- titanium diboride (#191), In(B): RPBE on r²SCAN geometries (remark: not checked against measurements; may not be converged with the cell's size) In impurity formation energy, referenced to bulk In and bulk B 8.65 eV
- vanadium aluminium carbide (#194), Zr(V): PBEsol on r²SCAN geometries (remark: not checked against measurements) Zr impurity formation energy, referenced to bulk Zr and bulk V 0.58 eV
- Ni3Si (Pm-3m), interstitial P, most stable site, P taken from P2 gas: r²SCAN+rVV10 on rescaled r²SCAN geometries (remark: not checked against measurements; the small cell strains the interstitial, raising its energy) solution energy without ZPE correction 1.92 eV, dissolution energy with r2SCAN zero-point correction 1.97 eV
- tungsten monocarbide (#187), Re(W): optB86b-vdW on r²SCAN geometries (remark: not checked against measurements) Re impurity formation energy, referenced to bulk Re and bulk W 0.18 eV
- excess Rh atom in non-crystalline HfAl2O5, -1 charge state, Fermi level at the middle of the gap, averaged over supercells using the most stable site in each: r²SCAN+rVV10 on r²SCAN geometries (remark: not checked against measurements; a learned potential made the glass; the glass settled further in some cells) solution energy referenced to bulk Rh 3.26 eV, solution energy (atomic Rh reference) -2.53 eV
- ZrN (Fm-3m), Cr on Zr's site: optB86b-vdW on r²SCAN geometries (remark: not checked against measurements) Cr impurity formation energy, referenced to bulk Cr and bulk Zr 3.48 eV
- excess Ge atom in non-crystalline Cu50Zr50, relaxation started from the biggest holes in the network, averaged over sites: RPBE on r²SCAN geometries (remark: not checked against measurements; a learned potential made the glass) solution energy referenced to bulk Ge -0.86 eV
- IrSi (Pnma), K on Si's site: optB86b-vdW on r²SCAN geometries (remark: not checked against measurements; may not be converged with the cell's size) K impurity formation energy, referenced to bulk K and bulk Si 5.66 eV
- ruthenium monosilicide (#221), Mo(Si): optB86b-vdW on r²SCAN geometries (remark: not checked against measurements) Mo impurity formation energy, referenced to bulk Mo and bulk Si 2.56 eV
- excess Zn atom in non-crystalline SnO2, +2 charge state, Fermi level at the middle of the gap, averaged over supercells using the most stable site in each: r²SCAN+rVV10 on r²SCAN geometries (remark: not checked against measurements; a learned potential made the glass) solution energy referenced to bulk Zn -3.93 eV, solution energy (atomic Zn reference) -5.62 eV
- TiAlN2 (I41/amd), Pd on Al's site, an ordered alloy: PBEsol on r²SCAN geometries (remark: not checked against measurements) Pd impurity formation energy, referenced to bulk Pd and bulk Al 4.78 eV
- Ti2AlN (#194), F(i), most favorable position, F surrounded by 3 Al and 2 Ti atoms, with respect to F in gaseous F2: r²SCAN (remark: not checked against measurements) solution energy without ZPE correction -2.68 eV, heat of solution with zero-point correction -2.66 eV